First-principles data

Crystal & Space group & System & Theory & Remark & Result \\
\hline
Ti(CH$_{3}$)(NH)Cl$_{3}$* → Ti(CH$_{3}$)Cl$_{3}$* + NH* on N/Ti-terminated TiN(100) & - & - & harmonic transition-state theory on RPBE//rev-vdW-DF2 & the barrier may be too low, as DFT didn't follow the whole path & base-10 logarithm of the forward reaction rate constant in s⁻¹ at 200 °C -9.7; base-10 logarithm of the forward reaction rate constant in s⁻¹ at 300 °C -5.9; base-10 logarithm of the forward reaction rate constant in s⁻¹ at 400 °C -3.3; log10 of the site-normalized backward rate constant in s⁻¹ at unit coverages, 300 °C -0.8 \\
a-SiO$_{2}$ (4.1 OH/nm²) & - & band of the rock of CH3 bonded to N (mixed with the antisymmetric N-C stretch of CH3 bonded to N; the 4th highest in wavenumber of 6 such; one mode per cell) at the reacting site after the step O-H* + SiMe2(NMe2)2 → O-SiMe(NMe2)2* + CH4, 1.5 nm² surface cell & r²SCAN+rVV10 & not checked against measurements; one small patch, and a learned potential made the glass; the product may have lower forms & IR band intensity per simulation cell (electric field along the surface normal) 1.1 km/mol \\
single silver adatom on one pseudomorphic layer of Ag on Mo(110) & - & - & GGA-PBEsol & the same calculation in r2SCAN+rVV10 missed its lab check on metal adatoms; the clean slab's structure differs between functionals; the added element's arrangement is assumed & adsorption energy relative to the free atom (negative = bound) -2.524 eV \\
low-density a-InGaZnO$_{4}$ (ρ = 5.53 g/cm³) & - & O atom (neighbours Zn at 1.82 Å (which has 3 O), Zn at 1.90 Å (4 O), In at 2.14 Å (5 O)), pristine, quenched model 2, 1 eV broadening, energies calibrated against the measured ZnO peak & LAK with a full core hole on r²SCAN geometries & not checked against measurements; a learned potential made the glass & O K-edge XAS peak cross-section (1st of 3 peaks) 1.22 Mb; O K-edge absorption cross section at the 2nd of 3 peaks 0.67 Mb; σ$_{peak}$ (O K-edge XAS, peak 3 of 3) 0.58 Mb \\
hcp-Ru(10-10) slab with one Ta atom adsorbed per supercell & - & termination with the outermost layer 0.78 Å above the one beneath it, 92 Å² surface supercell & r²SCAN & not checked against measurements & k∥-conserving fraction of electron reflection 0.61; probability of electron reflection into another band 0.53 \\
otherwise clean Si(001)-2×1 with its in-plane lattice constant strained by −3.0% & - & reaction SiH2* → SiH* + H* (decomposition of an adsorbed fragment; the group's H moves to a surface Si atom that is two bonds from its site) bridging the two atoms of one dimer (Si and Si), 2.22 nm² supercell & rev-vdW-DF2//r²SCAN+rVV10 & not checked against measurements; the path was followed in a higher electronic state & E$_{rxn}$ 0.22 eV \\
monoclinic hafnium dioxide & P2$_{1}$/c, No. 14 & substitutional Cu on the Hf site (CuHf), N↑ − N↓ equivalent to 2 μB at q = -1 and 1 μB at q = -2, higher-lying local minimum at q = -2 & r²SCAN & the spin is unsure & configuration coordinate displacement ΔQ for the -1/-2 transition 1.93 amu^½ Å; largest atomic displacement between the -1 and -2 charge states 0.14 Å \\